Computed values

Q: What does DFT-r2SCAN give for Cs2LuInCl6 (#225)?
A: The volume is 35.2 Å³/atom.

Q: What does r2SCAN+D4 give for ordered Hg0.75Zn0.25Cl (#12)?
A: The ρ_calc is 6.50 g/cc and the ΔE vs. competing phases is 25 meV atom⁻¹.

Q: What does DFT-PBE give for Sr2BN2Cl (#166)?
A: The ΔEf is -1.49 eV/atom.

Task: estimate the DFT-r2SCAN result for RbLaF4 (Pnma).
Answer: ρ_calc 4.95 g/cc, ΔE vs. competing phases -27 meV atom⁻¹ and cohesive energy 5.37 eV/atom

Q: What does DFT-HSE06 give for FeF4 (#109)?
A: The ΔEf is -2.06 eV/atom.

Q: What does DFT-HSE06 give for Na2CdIrO4 (#12)?
A: The calculated lowest direct bandgap is 1.34 eV.

Q: What does DFT-r2SCAN give for Sc2Zr6In (#156)?
A: The magnetic moment is 0.00 μ_B/atom.

Task: estimate the DFT-r2SCAN result for V3GaH2 (Ama2).
Answer: volume 9.8 Å³/atom